Computed values

According to derived from AMSET without the carriers' screening of phonons (r2SCAN's bands fitted to HSE06's, with spin-orbit coupling), and from the phonons' Boltzmann equation (r2SCAN), rhombohedral BiAlO₃ (space group No. 161) has a p-type zT_max at 600 K with κ_lat extrapolated from 300 K of 0.115.
According to derived from AMSET without the carriers' screening of phonons (r2SCAN's bands fitted to HSE06's, with spin-orbit coupling), and from the phonons' Boltzmann equation (r2SCAN), rhombohedral Th₃PN₃ (space group No. 160) (temperature: 600, bands: hse06, carriers: holes, doping: 19) has a p-type zT_max at 600 K with κ_lat extrapolated from 300 K of 0.094.
At the derived from AMSET without the carriers' screening of phonons (r2SCAN's bands fitted to HSE06's, with spin-orbit coupling), and from the phonons' Boltzmann equation (r2SCAN+rVV10) level, hexagonal KNbSe₂ (potassium niobium selenide) (space group No. 194) shows a p-type zT_max at 600 K with κ_lat extrapolated from 300 K of 0.366.
At the derived from AMSET without the carriers' screening of phonons (r2SCAN's bands fitted to HSE06's, with spin-orbit coupling), and from the phonons' Boltzmann equation (r2SCAN) level, ternary skutterudite Rh₂Ge₃Se₃ shows a p-type zT_max at 600 K with κ_lat extrapolated from 300 K of 0.131.
According to derived from AMSET without the carriers' screening of phonons (r2SCAN's bands fitted to HSE06's, with spin-orbit coupling), and from the phonons' Boltzmann equation (r2SCAN), rhombohedral ZnInAsS (space group No. 160) has a p-type zT_max at 600 K with κ_lat extrapolated from 300 K of 0.127.
At the derived from AMSET without the carriers' screening of phonons (r2SCAN's bands fitted to HSE06's, with spin-orbit coupling), and from the phonons' Boltzmann equation (r2SCAN+rVV10) level, chalcopyrite MgSnAs₂ shows a p-type zT_max at 600 K with κ_lat extrapolated from 300 K of 0.186.
According to derived from AMSET without the carriers' screening of phonons (r2SCAN's bands fitted to HSE06's, with spin-orbit coupling), and from the phonons' Boltzmann equation (r2SCAN+rVV10), rhombohedral BiInSe₃ (bismuth indium selenide) (space group No. 160) has a p-type zT_max at 600 K with κ_lat extrapolated from 300 K of 0.374.
At the derived from AMSET without the carriers' screening of phonons (r2SCAN's bands fitted to HSE06's, with spin-orbit coupling), and from the phonons' Boltzmann equation (r2SCAN+rVV10) level, HfGeTe4 (space group Cmc21) shows a p-type zT_max at 600 K with κ_lat extrapolated from 300 K of 0.314.